Simulation summary

HSE06 hybrid DFT predicts that interstitial rhodium in β-silicon nitride (minimum-energy configuration at every charge state) (remark: the supercell may bias an open shell's anisotropy; it may have changed its form; not checked against measurements) has a change in formation energy at -1% strain under uniaxial stress along [100] in the most favourable orientation (charge 0) of -38 meV.